Calculated properties

* Lu3 Si2 Zn4 [P-62m, No. 189]: r2SCAN meta-GGA formation enthalpy -0.59 eV/atom
* As1 Ba1 F1 Mg1 [P4/nmm, No. 129]: PBEsol+D3(BJ) (remark: doubtful: it includes the strain energy of another functional's geometry) formation enthalpy -2.10 eV/atom
* Hf1 U2 [P6/mmm, No. 191]: LAK formation enthalpy 0.09 eV/atom
* BeAg2SnSe4 [I-4]: DFT (PBEsol) formation enthalpy -0.34 eV/atom
* FePt4PdP [P4/mmm]: DFT-LDA (remark: doubtful: it includes the strain energy of another functional's geometry) formation enthalpy -0.31 eV/atom
* Ge1 In4 Sb2 Se1 [I-42m, No. 121]: TPSS (remark: doubtful: it includes the strain energy of another functional's geometry) formation enthalpy -0.12 eV/atom
* WZ InAs: DFT-LDA formation enthalpy -0.20 eV/atom; vs experiment: InAs (F-43m): formation enthalpy -57.8 kJ/mol
* Ag2 Fe4 Pt3 [C2/m, No. 12]: HSE06 hybrid DFT (remark: doubtful: it includes the strain energy of another functional's geometry) formation enthalpy -0.18 eV/atom
* Cu3Al2Sn [Amm2]: PET-OMAD-S (machine-learned potential) formation enthalpy -0.02 eV/atom
* Al2 As3 In3 P2 [Imm2, No. 44]: PET-MAD-S 1.6+D3(BJ) (machine-learned potential) formation enthalpy -0.45 eV/atom
* Zr2Ti3Cr [R-3m]: DFT (PBEsol) formation enthalpy 0.06 eV/atom
* Pd2Pt2Al [I4/mmm]: SCAN+rVV10 formation enthalpy -0.51 eV/atom
* Co7 Ga1 [I4/mmm, No. 139]: MACE-MPA-0 (machine-learned potential) formation enthalpy -0.04 eV/atom
* B2 N1 P1 [Pm, No. 6]: DFT-LDA (remark: doubtful: it includes the strain energy of another functional's geometry) formation enthalpy -0.32 eV/atom
* Hg1 S2 Sn1 [P-3m1, No. 164]: WC formation enthalpy -0.27 eV/atom
* Al3 Mn2 Zn3 [Pmmm, No. 47]: r2SCAN meta-GGA formation enthalpy -0.19 eV/atom
* K2 Pd1 Te2 [Cmc2<sub>1</sub>, No. 36]: revTPSS (remark: doubtful: it includes the strain energy of another functional's geometry) formation enthalpy -0.78 eV/atom
* Al1 Fe1 [R-3m, No. 166]: DFT (PBEsol) (remark: not the ground state) formation enthalpy -0.15 eV/atom; vs experiment: Al1 Fe1 (B2, Pm-3m): formation enthalpy -12.2 kcal/mol
* Cu2 In3 Ni1 [P3m1, No. 156]: r2SCAN meta-GGA formation enthalpy 0.20 eV/atom
* Cu3 Nb2 Ni1 [P6<sub>3</sub>/mmc, No. 194]: MACE-MPA-0 (machine-learned potential) formation enthalpy 0.00 eV/atom
* Au2 Cu1 P1 [P4/mmm, No. 123]: MS0 formation enthalpy 0.25 eV/atom
* ilmenite-type ZnSnO3 [R-3]: MACE-MPA-0 (machine-learned potential) formation enthalpy -1.67 eV/atom
* Co2 Ni1 Si2 [P3m1, No. 156]: BEEF-vdW (remark: doubtful: it includes the strain energy of another functional's geometry) formation enthalpy -0.04 eV/atom
* Cu2 Ir1 Ni3 [P-3m1, No. 164]: PET-OMat-S (machine-learned potential) formation enthalpy 0.05 eV/atom